Calculated properties

Zn4In2O7 (P63/mmc) by DFT (r2SCAN) -> highest vibration at Γ, without the longitudinal shift 736 cm⁻¹, frequency of the strongest Raman line 509 cm⁻¹, share of the strongest Raman line in the spectrum's area 62 %
orthorhombic Pd2BaGe (Pmmn) by r2SCAN+rVV10 -> spin polarisation of the current, negative for the minority spin 0.00 %, root-mean-square Fermi velocity 5.90 10⁵ m/s, lowest plasma frequency of any direction 0.99 eV, resistivity times mean free path 22.7 10⁻¹⁶ Ω m², resistivity times mean free path, along the best axis 14.9 10⁻¹⁶ Ω m², resistivity times mean free path, along the worst axis 198.3 10⁻¹⁶ Ω m²
half-Heusler SnPdTi (F-43m) by DFT (r2SCAN) -> lattice thermal conductivity along a at 300 K by the Boltzmann equation in r2SCAN 14.53 W/(m K), lattice thermal conductivity along b at 300 K by the Boltzmann equation in r2SCAN 14.53 W/(m K), lattice thermal conductivity along c at 300 K by the Boltzmann equation in r2SCAN 14.53 W/(m K), free path beyond which half of the heat is carried at 300 K by the Boltzmann equation in r2SCAN 95.0 nm, mean lattice thermal conductivity with one isotope of each element at 300 K by the Boltzmann equation in r2SCAN 15.17 W/(m K), share of the heat-carrying phonons' scattering that is by four-phonon collisions at 300 K by the Boltzmann equation in r2SCAN 4.8 %
K2PdS2 (Immm) by r2SCAN+rVV10 -> density 3.50 g/cm³, energy above competing phases -83 meV/atom, cohesive energy 3.57 eV/atom